Simulation summary

rhombohedral Li4PtPdGa2 intermetallic in R3m, No. 160, neutral Ga-on-Pt antisite defect (Ga_{Pt}), 32-atom simulation cell, with respect to the elemental phases; DFT-LDA (remark: doubtful: it includes the strain energy of another functional's geometry); defect formation enthalpy ΔHf 1.03 eV
trigonal In6As3Sb2P in P31m, No. 157; PBE+D3; E_f -0.20 eV per atom
trigonal In3P2Sb in P3m1, No. 156, Se incorporated on the Sb sublattice (Se_{Sb}), on 1 of 4 sublattice sites; GGA-PBEsol (remark: doubtful); ΔE_sub -0.66 eV
nickel hexathiohypodiphosphate (NiPS3), isolated sheet; optB86b-vdW (remark: not the ground state); WF 5.47 eV
hexagonal Mg2Cl3Br in P-6m2, No. 187; GGA-PBEsol; E_f -1.64 eV per atom
tetragonal NaCuSe (sodium copper selenide) in P4/nmm, No. 129, (100) surface, 6.0 Å thick film; r²SCAN; surface energy γ 0.45 J/m²
Mn3Ir, (0001) film, about 8 Å thick; DFT-LDA; DOS within ~0.2 eV of EF 1.221 states/eV per atom
orthorhombic InAlPAs in Pmn2_1, No. 31; GGA-PBE; cell volume per atom 24.9 Å3/atom
tetragonal Ag2InGaTe4 (silver indium gallium telluride) in I-4, No. 82; r²SCAN; compression modulus 44 GPa
tetragonal ScInN2 (scandium indium nitride) in I4_1/amd, No. 141, (001) surface, 4.5 Å thick film; GGA-PBEsol; electron affinity 3.80 eV
monoclinic PtCu2 intermetallic in P2_1/m, No. 11, (010) surface, 5.4 Å thick film; PET-OMAD-S (machine-learned potential); surface energy γ 2.07 J/m²
TiCoGe in P-62m; GGA-PBE; net magnetization 0.09 μ_B/atom